At the PET-OMat-S (machine-learned potential) level, the (001) surface of Ni3Si4 (C2/m) (9.0 Å film) shows a surface energy σ of 1.48 J/m².